Simulation summary

the gas-phase reaction ZnCl(NMe2) → ZnHCl + MeN=CH2 by PBE0-D3(BJ) → magnitude of the imaginary frequency at the transition state 729 cm⁻¹, r‡(C···H), breaking 1.619 Å, r‡(Zn···N), breaking 2.019 Å, d_TS(Zn-H), forming bond 1.691 Å
gaseous FeCp(SiH3)(CO)2, name: dicarbonyl(cyclopentadienyl)(silyl)iron by B2GP-PLYP-D3(BJ)//ωB97X-D3(BJ) (remark: not checked against measurements) → vertical IP 8.66 eV
gaseous Ga(OAc)3, name: tris(acetato)gallium by ωB97M-V//ωB97X-D3(BJ) → E(cation, rearranged minimum) − E(cation, neutral geometry) -1.17 eV
amorphous In-Zn oxide (In:Zn = 5:1), O atom (neighbours In at 2.06 Å (which has 5 O), In at 2.16 Å (5 O), In at 2.32 Å (6 O); 2.36 Å from the defect) at an O vacancy (charge +2; the missing O was bonded to 4 In; nearest metals In at 2.1 Å, In at 2.2 Å, In at 2.4 Å, In at 2.8 Å and In at 3.6 Å) by r2SCAN (remark: not checked against measurements; a learned potential made the glass; without the cell's charged background, about 0.2 eV higher per unit of positive charge; with the core hole its sign may differ) → O 1s binding energy shift in the initial-state approximation, relative to the O mean in the pristine film 0.02 eV, O 1s BE shift (initial state only, same atom, defective minus pristine) 0.39 eV
α-cristobalite SiO₂(101) at a single-silanol coverage of 4.9 groups/nm², etch step (*O)SiF3 + COF2(g) → *OCOF + SiF4(g) (COF2 breaking the last Si-O back bond; once the site has reacted with 2 HF), A_cell = 1.63 nm² by HSE06-D3(BJ)//r2SCAN+rVV10 (remark: not checked against measurements) → binding energy of the reactant to the surface (negative if bound) -0.32 eV, ΔE_rxn with reactants and products at infinite separation -0.22 eV, reaction energy from separated reactants to separated products at the most favorable site found -0.32 eV, ΔE_rxn from isolated reactants to adsorbed products (before desorption) -0.42 eV, desorption energy E_des of the volatile product 0.20 eV
a-HfO₂ with a surface OH coverage of 6.7 per nm², reaction iPrOH → OiPr* + H* (by O-H scission; iPrOH = isopropanol), lateral cell area 1.19 nm², under 10 Pa of gas by transition-state theory on r2SCAN+rVV10 (remark: this method missed its lab check on sticking probabilities; one patch of a glass that a learned potential made; with estimated vibrations) → log10 of the pre-exponential factor for the reaction from the adsorbed state in s⁻¹ at 250 °C 12.8, log10 of the first-order rate constant for reaction of the adsorbed species, in s⁻¹, at 250 °C 8.5
the gas-phase dissociative electron attachment e⁻ + HfF4(OH2) → HfF3(OH2)⁻ (as loosely held pieces) + F by r2SCAN-D4//ωB97X-D3(BJ) (remark: not checked against measurements) → thermodynamic energy threshold E_thr at 0 K 6.29 eV
wurtzite CdS (P63mc), Cr on Cd's site by r2SCAN+rVV10 → Bader charge of the Cr atom in charge state +2 1.46 e, Bader charge of the Cr atom in charge state +1 1.41 e, Bader charge of the Cr atom in charge state 0 1.23 e
amorphous-phase InGaZnO₄, O vacancy holding one H (charge 0; as H on metal; the missing O was bonded to 1 Ga and 2 Zn; nearest metals Ga at 1.7 Å, Zn at 2.1 Å, In at 2.6 Å, Zn at 3.0 Å and Zn at 3.4 Å) by LAK on r2SCAN geometries (remark: not checked against measurements; a learned potential made the glass; this form is never the stable one in HSE06) → rms EPR linewidth ΔB_rms (whole pattern, In, Ga and H hyperfine structure) 824.8 mT, rms EPR linewidth ΔB_rms (whole pattern, In, Ga and H hyperfine structure, top-contributing nucleus left out) 12.4 mT, unpaired-spin participation ratio relative to the cell size (about 170 atoms) 0.026
nickel disilicide, (110) facet, fluorite structure, unreconstructed, terrace ending in a whole Si-Ni-Si layer, vicinal to (111), third lowest-energy edge termination in PBEsol at midway chemical potentials, whose least coordinated atom is Si with 3 neighbours, with 1 more Si atom per period than the crystal and its terraces would have by PBEsol (remark: not checked against measurements) → WF 4.9 eV
gaseous CoI(CO), name: carbonyliodocobalt by ωB97M-V without VV10//ωB97X-D3(BJ) (remark: not checked against measurements) → mean static electronic polarisability 12.4 Å^3
reaction Ti(CH3CH(CH3)O)3(NH)* + H* → Ti(CH3CH(CH3)O)2(NH)* + CH3CH(CH3)OH* on N/Ti-terminated TiN(100) by r2SCAN+rVV10//rev-vdW-DF2 (remark: the same calculation in rev-vdW-DF2 missed its lab check; the saddle is only one stage's, and another may be higher; DFT didn't follow the whole path) → reaction barrier referenced to the separately adsorbed reactants 1.63 eV